Simulation summary

| Compound | Space group | System | Method | Theoretical VBM–CBM gap [eV] |
|---|---|---|---|---|
| Cs2AgRhCl6 | Fm-3m | on the lattice of Cs2KRhCl6 | WC | 0.4 |
| Pb2Sn2S3Te | Cm | - | vdW-DF2 | 0.7 |
| NaGeSb | P63mc | -1% biaxial strain in the (0001) plane | HSEsol+SOC | 0.5 |
| Li3NbO4 (lithium orthoniobate) | I4/mmm, #139 | at 3 gigapascals | DSH | 3.4 |
| CrF6 | R-3 | at 1 GPa | HSE06 hybrid DFT | 3.4 |
| cubic antiperovskite SnBa3N | - | - | HISS | 0.0 |
| CuNiRuTa | P-1, #2 | - | HSE12s | 0.0 |
| TiIr2Sn | I4/mmm | - | r²SCAN+SOC | 0.0 |
| ordered Sn0.5Ge0.5S0.5Se0.5 | R3m, #160 | biaxially strained by +1.5% in the (0001) plane | HSE06 hybrid DFT | 0.6 |
| Sc3LaS4 | Pm-3m, #221 | - | HSE06 hybrid DFT | 0.0 |
| GaBAs2 | R3m, #160 | (10-10)-plane biaxial strain: +1%, cell clamped out of plane | HSE06 hybrid DFT | 1.0 |
| SrTiBr6 | R-3m | - | rev-vdW-DF2 | 1.3 |